rhombohedral Hf1 Li8 O6 (R3̄) (+2.4% biaxial strain in the (11-20) plane, other dimensions held) was studied in DFT (PBEsol), where its mean distance to the nearest neighbour equals 1.954 Å, its shortest distance from O to its first shell of neighbours equals 1.894 Å and its longest distance from O to its first shell of neighbours equals 2.474 Å. Within DFT-LDA, HfSi7C8 (P3m1) (on the lattice of GeSi7C8) is found to have a mean distance to the nearest neighbour of 1.864 Å and a mean distance from the Hf site to its 4 nearest neighbours of 2.058 Å. Within DFT (PBEsol), rhombohedral Al1 Ga1 P1 Sb1 (R3m) (-2.25% biaxial strain in the (0001) plane, other dimensions held) is found to have a mean distance to the nearest neighbour of 2.415 Å, a shortest distance from Ga to its first shell of neighbours of 2.417 Å and a longest distance from Ga to its first shell of neighbours of 2.609 Å. Within r2SCAN+D3(BJ), Ga8Se5S3 (Cm) (-3.6% biaxial strain in the (100) plane, other dimensions held) is found to have a mean distance to the nearest neighbour of 2.347 Å, a shortest distance from S to its first shell of neighbours of 2.299 Å and a longest distance from S to its first shell of neighbours of 2.310 Å. A sheet of Bi2Te3 (+0.75% biaxial strain in its plane) was studied in DFT (PBE), where its mean distance to the nearest neighbour equals 3.125 Å, its height between the outermost atoms equals 7.513 Å, its shortest distance from Bi to its first shell of neighbours equals 3.085 Å and its longest distance from Bi to its first shell of neighbours equals 3.286 Å. Within DFT (PBEsol), an isolated sheet of Mo1 S4 Sn1 is found to have a mean distance to the nearest neighbour of 2.429 Å, a height between the outermost atoms of 2.861 Å, a lattice constant a of 3.409 Å, a lattice constant b of 6.429 Å and a mean distance from the Mo site to its 6 nearest neighbours of 2.413 Å. hexagonal P6 Ta5 (P6₃/mcm) (+2.25% biaxial strain in the (10-10) plane, other dimensions held) was studied in DFT (PBEsol), where its mean distance to the nearest neighbour equals 2.509 Å, its shortest distance from Ta to its first shell of neighbours equals 2.508 Å and its longest distance from Ta to its first shell of neighbours equals 2.593 Å. spinel cadmium aluminum selenide (on the lattice of CdCr2Se4) was studied in DFT (PBE), where its mean distance to the nearest neighbour equals 2.581 Å and its mean distance from the Al site to its 6 nearest neighbours equals 2.576 Å. anatase-type tin dioxide was studied in DFT (PBEsol) (remark: doubtful), where its mean distance to the nearest neighbour equals 2.059 Å, its lattice constant a equals 4.005 Å, its lattice constant c equals 10.22 Å and its mean distance from the Sn site to its 6 nearest neighbours equals 2.065 Å. Within r2SCAN meta-GGA, an isolated sheet of Hf2 S2 Se1 Te1 (+0.5% biaxial strain in its plane) is found to have a mean distance to the nearest neighbour of 2.616 Å, a height between the outermost atoms of 3.747 Å, a shortest distance from Se to its first shell of neighbours of 2.659 Å and a longest distance from Se to its first shell of neighbours of 2.686 Å. Within DFT-LDA, orthorhombic calcium metagermanate (CaGeO₃) (Pnma) (on the lattice of CaHfO3) is found to have a mean distance to the nearest neighbour of 2.055 Å and a mean distance from the Ge site to its 6 nearest neighbours of 2.013 Å. Within DFT (PBEsol), monoclinic Ga1 In1 N4 Sc2 (P2₁/m) (-2.4% biaxial strain in the (001) plane, other dimensions held) is found to have a mean distance to the nearest neighbour of 2.158 Å, a shortest distance from In to its first shell of neighbours of 2.243 Å and a longest distance from In to its first shell of neighbours of 2.282 Å. Within DFT (PBE), monoclinic Ge3 Pb5 Si2 (Cm) (on the lattice of Sn5Ge3Si2) is found to have a mean distance to the nearest neighbour of 2.577 Å and a mean distance from the Pb site to its 4 nearest neighbours of 2.714 Å. Within DFT (PBEsol), orthorhombic Ge1 O4 Sn1 (Cmmm) (+3% uniaxial strain along [010], other dimensions held) is found to have a mean distance to the nearest neighbour of 1.938 Å, a shortest distance from Sn to its first shell of neighbours of 2.031 Å and a longest distance from Sn to its first shell of neighbours of 2.150 Å. Within DFT (PBEsol), a sheet of SnGeSe4 (on the lattice of SnGeS4) is found to have a mean distance to the nearest neighbour of 2.553 Å, a height between the outermost atoms of 3.245 Å and a mean distance from the Se site to its 3 nearest neighbours of 2.586 Å. Within DFT (PBEsol), an isolated sheet of P1 Pb1 is found to have a mean distance to the nearest neighbour of 2.626 Å, a height between the outermost atoms of 5.882 Å, a lattice constant a of 4.063 Å, a lattice constant b of 23.98 Å and a mean distance from the Pb site to its 4 nearest neighbours of 2.725 Å. TaNbC2 (P-6m2) (+2.4% biaxial strain in the (11-20) plane, other dimensions held) was studied in DFT (PBE), where its mean distance to the nearest neighbour equals 2.306 Å, its shortest distance from C to its first shell of neighbours equals 2.303 Å and its longest distance from C to its first shell of neighbours equals 2.330 Å. Within DFT (PBEsol), SnC (P63mc) (-2.4% uniaxial strain along [1-100], other dimensions held) is found to have a mean distance to the nearest neighbour of 2.150 Å, a shortest distance from C to its first shell of neighbours of 2.149 Å and a longest distance from C to its first shell of neighbours of 2.170 Å. An isolated sheet of In1 Sb1 Se2 Te1 (on the lattice of SbGaSe2Te) was studied in DFT (PBEsol), where its mean distance to the nearest neighbour equals 2.804 Å, its height between the outermost atoms equals 6.931 Å and its mean distance from the In site to its 6 nearest neighbours equals 2.773 Å. Within DFT (PBE), cubic LaAlO3 (Pm-3m) (on the lattice of YAlO3) is found to have a mean distance to the nearest neighbour of 2.008 Å and a mean distance from the La site to its 12 nearest neighbours of 2.622 Å. Within DFT (PBE), trigonal Se1 Sn1 Sr3 (P3m1) (on the lattice of Sr3GeSe) is found to have a mean distance to the nearest neighbour of 3.161 Å and a mean distance from the Sn site to its 6 nearest neighbours of 3.216 Å. Within r2SCAN meta-GGA, orthorhombic Ge2 Si1 (Imma) (+2.25% shear strain between [001] and [100]) is found to have a mean distance to the nearest neighbour of 2.402 Å, a shortest distance from Ge to its first shell of neighbours of 2.410 Å and a longest distance from Ge to its first shell of neighbours of 2.457 Å. Within DFT (PBEsol), WSnS2Te2 (Imm2) (+1% biaxial strain in the (100) plane, other dimensions held) is found to have a mean distance to the nearest neighbour of 2.555 Å, a shortest distance from Sn to its first shell of neighbours of 2.634 Å and a longest distance from Sn to its first shell of neighbours of 3.115 Å. Within DFT (PBEsol), NiAs-type NiBi (P63/mmc) (+1.6% biaxial strain in the (11-20) plane, other dimensions held) is found to have a mean distance to the nearest neighbour of 2.674 Å, a shortest distance from Ni to its first shell of neighbours of 2.626 Å and a longest distance from Ni to its first shell of neighbours of 2.735 Å.